[DFT-PBEsol] hexagonal Ta5Nb2N7 (P-6m2, No. 187), substitutional W on the Nb site, dopant: W, 25%: computed energy gap between occupied and unoccupied states = 0.000 eV
[HSE06+SOC] hexagonal LiCl (lithium chloride) (P6_3/mmc, No. 194), neutral interstitial H atom, 48-atom host supercell: computed energy gap between occupied and unoccupied states = 3.507 eV, total spin magnetic moment of the cell = 1 Bohr magnetons, largest local spin magnetic moment μ_spin = 0.337 Bohr magnetons, magnitude of the largest atomic orbital magnetic moment = 0.000 Bohr magnetons
[SCAN+rVV10] stannite Cu2CdGeSe4 (I-42m), Ru substituting for Cd, 1 in 4: computed energy gap between occupied and unoccupied states = 0.000 eV
[DFT-HSE06] monoclinic In5Al3PSb7 (Pm, No. 6), neutral vacancy on the Sb sublattice (site 2 of 7), 32-atom host supercell: computed energy gap between occupied and unoccupied states = 0.000 eV
[r2SCAN0] monoclinic GeSH2 (Cm, No. 8), neutral vacancy on the H sublattice (site 1 of 2), 36-atom host supercell: computed energy gap between occupied and unoccupied states = 2.048 eV, total spin magnetic moment of the cell = 1 Bohr magnetons, largest local spin magnetic moment μ_spin = 0.259 Bohr magnetons
[DFT (LDA)] silicon-III, Mo on a lattice site, 1 out of 64 (remark: doubtful: the moment doesn't fit the electron count, so bands are partly filled on this k-mesh): computed energy gap between occupied and unoccupied states = 0.000 eV
[DFT-HSE06] In5Ga3As8 (R3), Hg substituting for Ga, 1 in 6: computed energy gap between occupied and unoccupied states = 0.000 eV
[rVV10] 1T-platinum disulfide, substitutional Pd on the Pt site, dopant: Pd, 16.7%: computed energy gap between occupied and unoccupied states = 0.138 eV
[DFT-HSE06] trigonal Sn5Ge5Si2 (P3m1, No. 156), substitutional As on the Ge site (site 1 of 5), 1 out of 15: computed energy gap between occupied and unoccupied states = 0.000 eV
[DFT-HSE06] stannite-type CZTSe, substitutional Ge on the Se site, dopant: Ge, 6.25%: computed energy gap between occupied and unoccupied states = 0.000 eV
[DFT-PBEsol] trigonal Al6P2As3Sb (P3m1, No. 156), substitutional Te on the As site (site 3 of 3), 1 out of 12: computed energy gap between occupied and unoccupied states = 0.000 eV
[DFT-HSE06] monoclinic SnSiGe2 (Pm, No. 6), neutral Ge antisite on the Sn site (next to 3 Ge and 1 Sn), 32-atom host supercell: computed energy gap between occupied and unoccupied states = 0.149 eV
[vdW-DF3-opt2] triclinic In6GaAs3Sb4 (P1, No. 1), substitutional P on the As site (next to 1 Ga and 3 In), 1 out of 6: computed energy gap between occupied and unoccupied states = 0.000 eV
[DFT-HSE06] Cd3HgS2Te2 (Amm2), Ag substituting for Cd (site 1 of 2), 1 in 12: computed energy gap between occupied and unoccupied states = 0.000 eV
[PBE0] hexagonal ZrS2 (zirconium disulfide) (P6_3mc, No. 186), substitutional Cl on the S site (site 1 of 2), 1 out of 16: computed energy gap between occupied and unoccupied states = 0.000 eV
[DFT-HSE06] rhombohedral BaTiO3 (R3m), Cr substituting for Ti, 25% Cr: computed energy gap between occupied and unoccupied states = 2.529 eV, total spin magnetic moment of the cell = 2 Bohr magnetons, largest local spin magnetic moment μ_spin = 1.715 Bohr magnetons